Relaxed structures from a DFT study of Cu substituting for Sc at the coincidence interface of Al3Sc(111) with N-terminated wurtzite AlN(000-1)

They can include metastable forms and reference structures, such as a clean host or a free molecule. Learned potentials proposed many of the starting structures, and made any amorphous part.

A slab (Al133CuN52Sc26, net moment 6.4 μB), relaxed in r2SCAN with the first 42 atoms held:
212
Lattice="11.5584 0 0 -5.7792 10.0099 0 0 0 37.7" pbc="T T F"
N 8.093 0.797 13.529
N -0.288 1.554 13.53
Al 9.463 2.091 13.466
N 9.018 3.924 13.533
N 5.02 0.044 13.587
N 2.839 2.342 13.647
N 5.932 3.157 13.574
N 0.586 4.606 13.583
N 3.678 5.422 13.57
N 6.767 6.238 13.65
N -1.651 6.96 13.588
N 1.432 7.695 13.643
N 4.521 8.515 13.576
N -3.883 9.276 13.588
Al 3.24 0.523 14.183
Al 6.345 1.363 14.18
Al 1.031 2.829 14.208
Al 4.173 3.673 14.19
Al 7.252 4.425 14.202
Al -1.172 5.153 14.186
Al 1.919 5.875 14.188
Al 4.947 6.727 14.184
Al -3.413 7.491 14.183
Al -0.34 8.261 14.179
Al 2.761 9.023 14.195
Al 5.872 9.765 14.184
Al -2.12 7.066 16.731
Al -3.563 9.593 16.725
Al -0.656 9.577 16.728
Al 6.552 2.018 16.8
Al 0.74 2.106 16.828
Sc 3.612 2.074 16.824
Al 5.075 4.538 16.765
Al 7.989 4.525 16.83
Al -0.712 4.599 16.801
Al 2.209 4.629 16.763
Sc 6.587 7.032 16.822
Sc 0.801 7.121 16.827
Al 3.72 7.064 16.758
Al 2.271 9.589 16.826
Al 5.16 9.605 16.795
Sc 9.444 2.069 16.915
N 3.24 0.551 6.542
N 4.124 3.631 6.534
N 1.892 5.927 6.54
N 5.008 6.716 6.501
N -3.433 7.481 6.542
N -0.328 8.248 6.52
N 6.351 1.312 6.553
N 0.998 2.846 6.591
N 7.237 4.399 6.554
N -1.214 5.17 6.565
N 2.786 9.017 6.56
N 5.895 9.795 6.616
Al 5.07 0.016 6.836
N 9.461 2.089 6.814
Al 0.519 4.604 6.85
Al -1.601 6.952 6.843
Al 4.616 8.488 6.845
Al 8.087 0.833 6.873
Al -0.296 1.562 6.86
Al 2.733 2.362 6.863
Al 5.918 3.053 6.857
Al 9.06 3.909 6.875
Al 3.721 5.473 6.853
Al 6.728 6.217 6.851
Al 1.393 7.744 6.859
Al -3.929 9.295 6.878
N 4.981 0.037 8.81
Al 9.452 2.083 8.833
N 2.843 2.329 8.798
N 5.895 3.166 8.797
N 0.59 4.684 8.816
N 3.657 5.402 8.799
N 6.806 6.215 8.793
N -1.682 6.985 8.814
N 1.465 7.715 8.797
N 4.523 8.494 8.816
N -3.842 9.263 8.815
N 8.104 0.757 8.889
N 8.976 3.917 8.888
N -0.308 1.581 8.966
Al 6.318 1.326 9.183
Al 1.042 2.874 9.185
Al -1.202 5.192 9.195
Al 5 6.709 9.203
Al -0.334 8.254 9.206
Al 5.893 9.766 9.172
Al 3.244 0.541 9.296
Al 4.126 3.63 9.287
Al 7.218 4.434 9.29
Al 1.899 5.936 9.291
Al -3.424 7.479 9.295
Al 2.779 8.988 9.296
N 6.309 1.343 11.149
N 3.227 0.55 11.218
N 1.07 2.87 11.162
N 4.128 3.632 11.204
N 7.208 4.443 11.202
N -1.182 5.19 11.159
N 1.904 5.939 11.21
N 5.007 6.704 11.169
N -3.436 7.474 11.218
N -0.317 8.253 11.18
N 2.762 8.981 11.209
N 5.908 9.738 11.151
Al 8.073 0.78 11.543
Al -0.274 1.557 11.459
N 9.448 2.096 11.456
Al 5.015 0.04 11.64
Al 9.009 3.947 11.551
Al 0.578 4.636 11.643
Al -1.644 6.965 11.643
Al 4.556 8.501 11.639
Al 2.809 2.349 11.678
Al 5.908 3.131 11.656
Al 3.682 5.429 11.652
Al 6.768 6.224 11.681
Al 1.436 7.714 11.678
Al -3.891 9.273 11.657
Al 5.121 7.923 19.15
Sc 0.804 0.429 19.222
Al 3.675 0.389 19.169
Sc 6.567 0.368 19.22
Al 9.47 0.385 19.203
Al -0.662 2.932 19.206
Al 2.206 2.933 19.172
Al 5.118 2.895 19.152
Al 7.976 2.897 19.206
Sc -2.148 5.419 19.224
Al 0.765 5.408 19.152
Sc 3.669 5.409 19.224
Al 6.543 5.381 19.172
Al -3.547 7.926 19.17
Al -0.683 7.912 19.168
Al 2.254 7.908 19.17
Sc -2.107 8.745 21.548
Sc 3.676 8.739 21.549
Al -0.655 1.239 21.57
Al 2.224 1.244 21.559
Al 5.112 1.233 21.55
Al 8.005 1.233 21.566
Al -2.115 3.748 21.572
Al 3.664 3.744 21.558
Sc 6.547 3.733 21.556
Sc 0.779 3.753 21.555
Al -3.56 6.241 21.563
Al -0.673 6.243 21.555
Al 2.232 6.24 21.556
Al 5.117 6.239 21.561
Al -4.994 8.748 21.559
Al 0.783 8.741 21.552
Al 0.779 2.079 23.928
Sc 3.666 2.078 23.925
Al 6.562 2.083 23.933
Sc 9.456 2.077 23.942
Al -0.662 4.57 23.941
Al 2.223 4.575 23.927
Al 5.11 4.579 23.918
Al 8.008 4.574 23.929
Al -2.112 7.067 23.913
Sc 0.782 7.072 23.914
Al 3.677 7.068 23.908
Sc 6.562 7.071 23.944
Al -3.562 9.581 23.904
Al -0.661 9.584 23.909
Al 2.229 9.584 23.92
Al 5.12 9.583 23.913
Al 3.662 0.392 26.248
Al -0.671 7.906 26.243
Sc 0.78 0.404 26.267
Sc 6.567 0.417 26.262
Al 9.464 0.425 26.3
Al 2.228 2.903 26.32
Al 5.125 2.937 26.282
Al 8.008 2.919 26.328
Sc -2.109 5.404 26.29
Al 0.783 5.408 26.307
Sc 3.671 5.418 26.28
Al 6.564 5.384 26.32
Al -3.548 7.906 26.3
Al 2.237 7.909 26.252
Al 5.117 7.913 26.292
Al -0.676 2.902 26.359
Al 4.991 1.319 28.479
Al 0.784 8.637 28.465
Al -4.978 8.738 28.629
Sc -2.024 8.77 28.634
Sc 3.625 8.77 28.612
Al 2.22 1.19 28.697
Al 8.17 1.353 28.669
Sc 0.812 3.732 28.719
Al 3.685 3.814 28.714
Al -3.579 6.23 28.678
Al 5.102 6.239 28.679
Al -0.673 6.257 28.655
Al 2.259 6.256 28.695
Al -0.65 1.201 28.811
Sc 6.548 3.691 28.765
Al -2.08 3.752 28.845
Al 6.434 0.368 30.463
Cu 6.489 7.081 30.608
Sc 0.746 7.319 30.933
Al 5.253 9.397 30.934
Sc 3.854 2.044 30.956
Al -0.548 4.779 31.032
Al -2.336 6.884 30.955
Al 3.776 7.08 30.985
Al -3.634 9.35 31.021
Al 0.934 1.84 31.086
Al 5.041 4.72 31.096
Al 2.298 4.712 31.153

A slab (Al133CuN52Sc26, net moment 6.4 μB), relaxed in r2SCAN with the first 42 atoms held:
212
Lattice="11.5584 0 0 -5.7792 10.0099 0 0 0 37.7" pbc="T T F"
N 8.093 0.797 13.529
N -0.288 1.554 13.53
Al 9.463 2.091 13.466
N 9.018 3.924 13.533
N 5.02 0.044 13.587
N 2.839 2.342 13.647
N 5.932 3.157 13.574
N 0.586 4.606 13.583
N 3.678 5.422 13.57
N 6.767 6.238 13.65
N -1.651 6.96 13.588
N 1.432 7.695 13.643
N 4.521 8.515 13.576
N -3.883 9.276 13.588
Al 3.24 0.523 14.183
Al 6.345 1.363 14.18
Al 1.031 2.829 14.208
Al 4.173 3.673 14.19
Al 7.252 4.425 14.202
Al -1.172 5.153 14.186
Al 1.919 5.875 14.188
Al 4.947 6.727 14.184
Al -3.413 7.491 14.183
Al -0.34 8.261 14.179
Al 2.761 9.023 14.195
Al 5.872 9.765 14.184
Al -2.12 7.066 16.731
Al -3.563 9.593 16.725
Al -0.656 9.577 16.728
Al 6.552 2.018 16.8
Al 0.74 2.106 16.828
Sc 3.612 2.074 16.824
Al 5.075 4.538 16.765
Al 7.989 4.525 16.83
Al -0.712 4.599 16.801
Al 2.209 4.629 16.763
Sc 6.587 7.032 16.822
Sc 0.801 7.121 16.827
Al 3.72 7.064 16.758
Al 2.271 9.589 16.826
Al 5.16 9.605 16.795
Sc 9.444 2.069 16.915
N 3.24 0.551 6.542
N 4.124 3.631 6.535
N 1.892 5.927 6.54
N 5.008 6.716 6.501
N -3.433 7.481 6.542
N -0.328 8.248 6.52
N 6.351 1.312 6.554
N 0.997 2.846 6.592
N 7.237 4.399 6.555
N -1.214 5.17 6.567
N 2.786 9.017 6.56
N 5.895 9.795 6.617
Al 5.069 0.016 6.836
N 9.461 2.089 6.814
Al -1.601 6.952 6.843
Al 4.616 8.488 6.845
Al 8.087 0.833 6.874
Al -0.297 1.562 6.86
Al 2.733 2.362 6.864
Al 5.917 3.053 6.858
Al 9.06 3.909 6.876
Al 0.518 4.604 6.85
Al 3.721 5.473 6.853
Al 6.728 6.217 6.852
Al 1.393 7.745 6.859
Al -3.929 9.295 6.878
N 4.982 0.037 8.81
Al 9.452 2.083 8.833
N 2.843 2.329 8.799
N 5.895 3.166 8.798
N 0.59 4.685 8.816
N 3.657 5.402 8.8
N 6.806 6.215 8.793
N -1.682 6.985 8.815
N 1.465 7.715 8.797
N 4.523 8.493 8.816
N -3.842 9.263 8.815
N 8.104 0.757 8.889
N 8.976 3.917 8.889
N -0.308 1.581 8.967
Al 6.318 1.326 9.183
Al 1.042 2.875 9.184
Al -1.202 5.192 9.195
Al 5 6.709 9.204
Al -0.334 8.254 9.206
Al 5.893 9.766 9.171
Al 3.244 0.541 9.296
Al 4.125 3.63 9.288
Al 7.218 4.434 9.29
Al 1.899 5.936 9.292
Al -3.424 7.479 9.296
Al 2.779 8.988 9.296
N 6.309 1.343 11.149
N 3.227 0.55 11.218
N 1.07 2.87 11.162
N 4.128 3.632 11.204
N 7.208 4.443 11.202
N -1.182 5.19 11.159
N 1.904 5.94 11.21
N 5.007 6.704 11.17
N -3.436 7.474 11.219
N -0.317 8.253 11.18
N 2.762 8.981 11.21
N 5.908 9.738 11.15
Al 8.073 0.78 11.544
Al -0.274 1.557 11.457
N 9.448 2.096 11.456
Al 5.014 0.04 11.64
Al 9.009 3.948 11.551
Al 0.578 4.636 11.643
Al -1.644 6.965 11.643
Al 4.556 8.501 11.639
Al 2.809 2.349 11.678
Al 5.908 3.131 11.656
Al 3.682 5.429 11.652
Al 6.768 6.224 11.681
Al 1.436 7.714 11.679
Al -3.892 9.273 11.656
Sc 0.805 0.429 19.223
Al 3.676 0.389 19.169
Sc 6.567 0.367 19.223
Al 9.47 0.384 19.203
Al -0.663 2.933 19.204
Al 2.206 2.934 19.169
Al 5.119 2.895 19.151
Al 7.974 2.897 19.204
Sc -2.148 5.42 19.224
Al 0.765 5.409 19.151
Sc 3.669 5.41 19.223
Al 6.543 5.383 19.174
Al -3.547 7.926 19.172
Al -0.684 7.912 19.168
Al 2.254 7.909 19.171
Al 5.121 7.923 19.151
Sc 0.78 3.751 21.544
Al -0.655 1.236 21.567
Al 2.225 1.24 21.556
Al 5.116 1.23 21.555
Al 8.002 1.231 21.57
Al -2.117 3.747 21.568
Al 3.666 3.744 21.552
Sc 6.548 3.731 21.556
Al -3.56 6.242 21.564
Al -0.672 6.246 21.557
Al 2.232 6.243 21.558
Al 5.117 6.241 21.559
Al -4.994 8.747 21.559
Sc -2.106 8.746 21.553
Al 0.783 8.741 21.559
Sc 3.675 8.742 21.552
Al 0.779 2.068 23.916
Sc 3.669 2.074 23.912
Al 6.562 2.074 23.943
Sc 9.451 2.072 23.933
Al -0.668 4.575 23.92
Al 2.229 4.58 23.904
Al 5.12 4.575 23.908
Al 7.998 4.571 23.926
Al -2.109 7.079 23.926
Sc 0.782 7.083 23.927
Al 3.675 7.079 23.91
Sc 6.563 7.074 23.944
Al -3.557 9.578 23.914
Al -0.658 9.586 23.932
Al 2.223 9.586 23.939
Al 5.119 9.58 23.919
Sc 0.778 0.4 26.286
Al 3.665 0.38 26.262
Sc 6.569 0.406 26.319
Al 9.457 0.415 26.315
Al -0.684 2.897 26.3
Al 2.244 2.892 26.271
Al 5.133 2.929 26.27
Al 7.998 2.915 26.321
Sc -2.107 5.403 26.272
Al 0.789 5.415 26.255
Sc 3.685 5.411 26.254
Al 6.571 5.386 26.315
Al -3.539 7.906 26.317
Al -0.657 7.913 26.313
Al 2.226 7.912 26.299
Al 5.123 7.911 26.299
Al 4.961 1.34 28.474
Sc 0.798 3.741 28.547
Al -0.658 6.236 28.63
Al 2.288 6.218 28.574
Sc 3.676 8.76 28.642
Al 2.183 1.231 28.684
Al 8.162 1.354 28.7
Al 3.667 3.795 28.68
Al -3.537 6.214 28.684
Al 5.102 6.227 28.685
Al 0.791 8.588 28.694
Al -4.98 8.752 28.677
Sc -2.081 8.789 28.719
Al -0.657 1.255 28.788
Sc 6.531 3.715 28.789
Al -2.082 3.755 28.773
Al 6.401 0.546 30.497
Cu 0.931 6.598 30.521
Sc 3.809 2.014 30.954
Al -0.528 4.587 31.023
Al -2.054 6.76 30.994
Al 3.583 7.023 30.976
Sc 6.572 7.017 31.013
Al 5.219 9.572 30.976
Al 0.819 2.07 31.071
Al 2.242 4.527 31.061
Al 4.885 4.682 31.141
Al -3.674 9.616 31.119

A slab (Al133CuN52Sc26, net moment 6.4 μB), relaxed in r2SCAN with the first 42 atoms held:
212
Lattice="11.5584 0 0 -5.7792 10.0099 0 0 0 37.7" pbc="T T F"
N 8.093 0.797 13.529
N -0.288 1.554 13.53
Al 9.463 2.091 13.466
N 9.018 3.924 13.533
N 5.02 0.044 13.587
N 2.839 2.342 13.647
N 5.932 3.157 13.574
N 0.586 4.606 13.583
N 3.678 5.422 13.57
N 6.767 6.238 13.65
N -1.651 6.96 13.588
N 1.432 7.695 13.643
N 4.521 8.515 13.576
N -3.883 9.276 13.588
Al 3.24 0.523 14.183
Al 6.345 1.363 14.18
Al 1.031 2.829 14.208
Al 4.173 3.673 14.19
Al 7.252 4.425 14.202
Al -1.172 5.153 14.186
Al 1.919 5.875 14.188
Al 4.947 6.727 14.184
Al -3.413 7.491 14.183
Al -0.34 8.261 14.179
Al 2.761 9.023 14.195
Al 5.872 9.765 14.184
Al -2.12 7.066 16.731
Al -3.563 9.593 16.725
Al -0.656 9.577 16.728
Al 6.552 2.018 16.8
Al 0.74 2.106 16.828
Sc 3.612 2.074 16.824
Al 5.075 4.538 16.765
Al 7.989 4.525 16.83
Al -0.712 4.599 16.801
Al 2.209 4.629 16.763
Sc 6.587 7.032 16.822
Sc 0.801 7.121 16.827
Al 3.72 7.064 16.758
Al 2.271 9.589 16.826
Al 5.16 9.605 16.795
Sc 9.444 2.069 16.915
N 3.24 0.551 6.542
N 4.124 3.631 6.534
N 1.892 5.927 6.54
N 5.008 6.716 6.5
N -3.433 7.481 6.542
N -0.328 8.248 6.52
N 6.351 1.312 6.553
N 0.997 2.846 6.595
N 7.237 4.399 6.554
N -1.214 5.17 6.565
N 2.786 9.017 6.56
N 5.894 9.795 6.621
Al 5.07 0.016 6.835
N 9.461 2.09 6.815
Al 0.518 4.604 6.85
Al -1.601 6.952 6.843
Al 4.616 8.488 6.845
Al 8.087 0.833 6.874
Al -0.297 1.562 6.861
Al 2.733 2.363 6.864
Al 5.917 3.054 6.857
Al 9.06 3.909 6.876
Al 3.721 5.473 6.853
Al 6.728 6.217 6.851
Al 1.393 7.744 6.859
Al -3.929 9.295 6.878
N 4.982 0.037 8.81
Al 9.451 2.083 8.834
N 2.844 2.328 8.799
N 5.895 3.166 8.798
N 0.59 4.686 8.816
N 3.656 5.402 8.8
N 6.806 6.215 8.793
N -1.682 6.985 8.814
N 1.465 7.715 8.797
N 4.522 8.493 8.817
N -3.841 9.262 8.815
N 8.103 0.757 8.889
N 8.976 3.917 8.889
N -0.309 1.581 8.97
Al 6.318 1.326 9.183
Al 1.042 2.875 9.183
Al -1.202 5.192 9.196
Al 5 6.709 9.204
Al -0.334 8.254 9.206
Al 5.893 9.765 9.169
Al 3.244 0.541 9.296
Al 4.126 3.63 9.288
Al 7.218 4.434 9.29
Al 1.899 5.936 9.292
Al -3.424 7.479 9.296
Al 2.778 8.988 9.296
N 6.309 1.343 11.149
N 5.908 9.738 11.149
N 3.226 0.55 11.218
N 1.07 2.871 11.161
N 4.128 3.632 11.204
N 7.208 4.443 11.202
N -1.182 5.19 11.159
N 1.904 5.94 11.21
N 5.007 6.704 11.17
N -3.436 7.474 11.219
N -0.318 8.253 11.18
N 2.762 8.982 11.209
Al 8.073 0.78 11.544
Al -0.274 1.557 11.453
N 9.447 2.096 11.455
Al 5.014 0.041 11.64
Al 9.009 3.948 11.552
Al 0.578 4.635 11.643
Al -1.644 6.965 11.643
Al 4.556 8.501 11.638
Al 2.808 2.349 11.678
Al 5.908 3.131 11.657
Al 3.682 5.429 11.652
Al 6.768 6.224 11.681
Al 1.435 7.714 11.678
Al -3.892 9.273 11.656
Sc 0.805 0.429 19.219
Al 3.675 0.388 19.17
Sc 6.568 0.368 19.218
Al 9.471 0.384 19.203
Al -0.662 2.932 19.206
Al 2.208 2.933 19.172
Al 5.119 2.895 19.151
Al 7.976 2.897 19.205
Sc -2.147 5.418 19.222
Al 0.766 5.409 19.152
Sc 3.67 5.409 19.228
Al 6.544 5.382 19.173
Al -3.547 7.925 19.172
Al -0.683 7.912 19.169
Al 2.255 7.909 19.169
Al 5.121 7.923 19.151
Al 5.112 1.233 21.546
Al 0.784 8.74 21.549
Al -0.654 1.238 21.567
Al 2.223 1.24 21.558
Al 8.006 1.233 21.565
Al -2.115 3.747 21.57
Al 3.666 3.746 21.558
Sc 6.546 3.736 21.558
Sc 0.782 3.753 21.554
Al -3.56 6.242 21.561
Al -0.673 6.245 21.553
Al 2.233 6.242 21.558
Al 5.116 6.239 21.564
Al -4.993 8.747 21.557
Sc -2.108 8.745 21.561
Sc 3.678 8.737 21.554
Al 0.783 2.069 23.922
Sc 3.671 2.077 23.909
Al 6.561 2.088 23.927
Sc 9.454 2.074 23.941
Al -0.662 4.575 23.931
Al 2.231 4.58 23.925
Al 5.113 4.578 23.932
Al 8.003 4.58 23.926
Al -2.114 7.074 23.927
Sc 0.784 7.08 23.905
Al 3.677 7.071 23.924
Sc 6.562 7.073 23.933
Al -3.557 9.577 23.922
Al -0.659 9.586 23.913
Al 2.235 9.578 23.92
Al 5.125 9.576 23.917
Sc 6.588 0.433 26.228
Sc 0.779 0.392 26.261
Al 3.669 0.362 26.279
Al 9.472 0.392 26.301
Al -0.685 2.892 26.34
Al 2.23 2.887 26.29
Al 5.115 2.909 26.3
Al 7.993 2.935 26.319
Sc -2.108 5.397 26.269
Al 0.776 5.427 26.283
Sc 3.664 5.411 26.306
Al 6.567 5.387 26.327
Al -0.699 7.941 26.275
Al 2.216 7.923 26.283
Al 5.116 7.909 26.315
Al -3.52 7.912 26.355
Al 5.015 1.187 28.501
Al 0.659 8.753 28.499
Al 2.284 1.106 28.636
Al 8.225 1.377 28.603
Sc 0.781 3.744 28.621
Al -0.697 6.381 28.579
Al -4.939 8.704 28.634
Al 3.654 3.755 28.7
Al -3.524 6.223 28.67
Al 2.216 6.249 28.687
Al 5.091 6.209 28.692
Sc 3.615 8.754 28.689
Al -0.619 1.208 28.773
Sc 6.526 3.676 28.814
Al -2.08 3.771 28.807
Cu -1.146 9.375 30.275
Al 6.719 0.567 30.526
Al -2.108 7.153 30.815
Al -0.595 4.877 30.91
Sc 0.797 7.35 30.939
Al 5.357 9.523 30.949
Al 0.972 1.934 30.956
Sc 3.853 1.997 30.953
Sc 6.567 6.933 30.998
Al 3.692 7.027 31.041
Al -3.536 9.495 30.993
Al 2.165 4.573 31.119
Al 4.868 4.645 31.132

A slab (Al133CuN52Sc26, net moment 6.4 μB), relaxed in r2SCAN with the first 42 atoms held:
212
Lattice="11.5584 0 0 -5.7792 10.0099 0 0 0 37.7" pbc="T T F"
N 8.093 0.797 13.529
N -0.288 1.554 13.53
Al 9.463 2.091 13.466
N 9.018 3.924 13.533
N 5.02 0.044 13.587
N 2.839 2.342 13.647
N 5.932 3.157 13.574
N 0.586 4.606 13.583
N 3.678 5.422 13.57
N 6.767 6.238 13.65
N -1.651 6.96 13.588
N 1.432 7.695 13.643
N 4.521 8.515 13.576
N -3.883 9.276 13.588
Al 3.24 0.523 14.183
Al 6.345 1.363 14.18
Al 1.031 2.829 14.208
Al 4.173 3.673 14.19
Al 7.252 4.425 14.202
Al -1.172 5.153 14.186
Al 1.919 5.875 14.188
Al 4.947 6.727 14.184
Al -3.413 7.491 14.183
Al -0.34 8.261 14.179
Al 2.761 9.023 14.195
Al 5.872 9.765 14.184
Al -2.12 7.066 16.731
Al -3.563 9.593 16.725
Al -0.656 9.577 16.728
Al 6.552 2.018 16.8
Al 0.74 2.106 16.828
Sc 3.612 2.074 16.824
Al 5.075 4.538 16.765
Al 7.989 4.525 16.83
Al -0.712 4.599 16.801
Al 2.209 4.629 16.763
Sc 6.587 7.032 16.822
Sc 0.801 7.121 16.827
Al 3.72 7.064 16.758
Al 2.271 9.589 16.826
Al 5.16 9.605 16.795
Sc 9.444 2.069 16.915
N 3.24 0.551 6.542
N 4.124 3.631 6.534
N 1.892 5.927 6.54
N 5.008 6.716 6.501
N -3.433 7.481 6.542
N -0.328 8.248 6.52
N 6.351 1.312 6.553
N 0.998 2.846 6.591
N 7.237 4.399 6.554
N -1.214 5.17 6.565
N 2.786 9.017 6.559
N 5.895 9.795 6.617
Al 5.07 0.016 6.835
N 9.461 2.09 6.814
Al 0.518 4.604 6.85
Al -1.601 6.952 6.843
Al 4.616 8.488 6.845
Al 8.087 0.833 6.873
Al -0.296 1.562 6.86
Al 2.733 2.363 6.863
Al 5.918 3.053 6.857
Al 9.06 3.909 6.875
Al 3.721 5.473 6.853
Al 6.728 6.217 6.851
Al 1.393 7.744 6.859
Al -3.929 9.295 6.878
N 4.982 0.037 8.81
Al 9.452 2.083 8.833
N 2.843 2.329 8.798
N 5.895 3.166 8.797
N 0.59 4.684 8.816
N 3.657 5.402 8.8
N 6.806 6.215 8.793
N -1.682 6.985 8.814
N 1.465 7.715 8.797
N 4.523 8.494 8.816
N -3.842 9.263 8.815
N 8.104 0.757 8.889
N 8.976 3.917 8.889
N -0.308 1.581 8.967
Al 6.318 1.326 9.183
Al 1.042 2.874 9.185
Al -1.202 5.192 9.195
Al 5 6.709 9.203
Al -0.334 8.254 9.206
Al 5.893 9.766 9.172
Al 3.244 0.541 9.296
Al 4.125 3.629 9.287
Al 7.218 4.434 9.29
Al 1.899 5.936 9.291
Al -3.424 7.479 9.295
Al 2.779 8.988 9.296
N 6.309 1.343 11.149
N 3.227 0.55 11.217
N 1.07 2.87 11.162
N 4.128 3.632 11.204
N 7.208 4.443 11.202
N -1.182 5.19 11.159
N 1.904 5.94 11.21
N 5.007 6.704 11.169
N -3.436 7.475 11.218
N -0.317 8.253 11.18
N 2.762 8.981 11.21
N 5.908 9.738 11.151
Al 8.073 0.78 11.544
Al -0.274 1.557 11.458
N 9.448 2.096 11.456
Al 5.014 0.04 11.64
Al 9.009 3.947 11.551
Al 0.578 4.636 11.643
Al -1.644 6.965 11.643
Al 4.556 8.501 11.639
Al 2.809 2.349 11.678
Al 5.908 3.13 11.656
Al 3.682 5.429 11.652
Al 6.768 6.224 11.681
Al 1.436 7.714 11.678
Al -3.891 9.273 11.657
Al 0.765 5.408 19.15
Al 5.121 7.923 19.15
Sc 0.805 0.43 19.224
Al 3.676 0.389 19.168
Sc 6.566 0.367 19.222
Al 9.469 0.384 19.203
Al -0.663 2.933 19.204
Al 2.207 2.934 19.171
Al 5.12 2.895 19.151
Al 7.975 2.897 19.205
Sc -2.148 5.42 19.223
Sc 3.669 5.409 19.225
Al 6.543 5.381 19.171
Al -3.548 7.926 19.169
Al -0.684 7.912 19.167
Al 2.255 7.91 19.169
Sc 0.78 3.751 21.547
Sc -2.109 8.745 21.541
Al -0.656 1.238 21.567
Al 2.225 1.242 21.562
Al 5.116 1.231 21.558
Al 8.001 1.232 21.57
Al -2.116 3.747 21.568
Al 3.667 3.744 21.562
Sc 6.548 3.734 21.555
Al -3.561 6.242 21.56
Al -0.673 6.245 21.555
Al 2.232 6.243 21.559
Al 5.113 6.237 21.562
Al 0.783 8.744 21.558
Sc 3.678 8.739 21.551
Al -4.994 8.751 21.559
Al 0.78 2.069 23.922
Sc 3.672 2.078 23.93
Al 6.563 2.079 23.94
Sc 9.454 2.074 23.931
Al -0.668 4.572 23.922
Al 2.232 4.579 23.915
Al 5.119 4.568 23.933
Al 7.997 4.568 23.927
Al -2.111 7.073 23.909
Sc 0.786 7.078 23.92
Al 3.673 7.075 23.924
Sc 6.555 7.072 23.93
Al -3.555 9.581 23.916
Al -0.655 9.587 23.911
Al 2.229 9.586 23.934
Al 5.118 9.582 23.925
Sc 0.785 0.403 26.298
Al 3.683 0.415 26.274
Sc 6.563 0.408 26.292
Al 9.448 0.428 26.317
Al -0.698 2.89 26.313
Al 2.223 2.904 26.287
Al 5.122 2.908 26.321
Al 7.997 2.904 26.335
Sc -2.115 5.398 26.268
Al 0.778 5.41 26.268
Sc 3.672 5.408 26.293
Al 6.561 5.393 26.312
Al -3.562 7.897 26.266
Al -0.65 7.915 26.257
Al 2.222 7.917 26.298
Al 5.115 7.913 26.294
Sc -2.116 8.743 28.526
Sc 0.768 3.733 28.573
Al -0.656 6.269 28.577
Sc 3.685 8.764 28.63
Al 2.233 1.228 28.698
Al 5.189 1.203 28.744
Al 3.651 3.788 28.726
Al -3.5 6.204 28.701
Al 5.079 6.241 28.701
Al 2.22 6.257 28.671
Al -4.972 8.746 28.674
Al 0.788 8.764 28.7
Al -0.699 1.261 28.822
Al 8.038 1.29 28.767
Al -2.124 3.717 28.794
Sc 6.512 3.77 28.766
Cu 0.766 7.044 30.584
Al -0.552 4.821 30.929
Sc 3.785 2.069 31.044
Al 2.178 4.632 31.049
Sc 6.6 7.005 31.007
Al -1.943 7.076 30.983
Al 3.608 7.084 30.991
Al -0.638 9.503 31.022
Al 5.314 9.583 31.005
Al 0.864 2.041 31.051
Al -3.466 9.541 31.124
Al 4.849 4.731 31.159
